metal-ferroelectric-metal stack of (001)-oriented P4mm PbTiO<sub>3</sub> and Cu(001) electrodes at zero bias, film thickness 17 cation layers, ending in TiO<sub>2</sub>, Cu (fcc) electrodes matched to the film's in-plane lattice, ideal abrupt monodomain model
functional: PBEsol on r2SCAN+rVV10 geometries
remark: the same calculation in HSE06 missed its lab check; the electrode is strained by up to 8.7%; carriers spilled into the film in r2SCAN+rVV10, so barriers and fields reflect a pinned band edge, not the interface
electron barrier height for polarization directed away from the interface: 0.44 eV
conduction-band offset from the electrode Fermi level (P toward the interface): -0.47 eV
depth of the valence-band maximum below the electrode Fermi level (P away from the interface): 1.17 eV
Φ<sub>p</sub> (P pointing toward the interface): 2.08 eV

diamond cubic Si (space group Fd-3m), Au on Si's site next to interstitial Cr, charge +1, spin 1, about C3v symmetry, nucleus: Cr with 9 Si at 2.49 to 2.77 Å and 1 Au at 2.59 Å, part of the defect and with the most spin
functional: PBEsol on HSE06 geometries
remark: not checked against measurements; may be spin-contaminated
nuclear quadrupole coupling e²qQ/h of ⁵³Cr: 3.44 MHz

GaAs (001) (clean, c(4x4) beta reconstruction), reaction Te(C2H5)2(g) → TeC2H5* + C2H5* (dissociative adsorption) at the two atoms of one dimer (bare As and bare As), central member of a block of dimers, supercell area 1.28 nm²
functional: HSE06-D3(BJ)//r2SCAN+rVV10
remark: not checked against measurements
adsorption energy before reaction (negative if bound): -0.91 eV
overall reaction energy, from the separated reactants to the product: -0.41 eV

amorphous indium gallium oxide with an atomic In:Ga ratio of 1:1, Ga atom (bonded to 4 O; 3.79 Å from the defect) at an O vacancy holding one H (charge +1; as H on metal; the missing O was bonded to 3 In and 1 Ga; nearest metals Ga at 1.9 Å, In at 2.3 Å, In at 2.6 Å, In at 2.7 Å and Ga at 3.6 Å)
functional: r²SCAN
remark: not checked against measurements; a learned potential made the glass; without the cell's charged background, about 0.2 eV higher per unit of positive charge; with the core hole its sign may differ
initial-state Ga 1s binding energy relative to the average for gallium in the defect-free film: 0.62 eV
Ga 1s BE shift (initial state only, same atom, defective minus pristine): 0.03 eV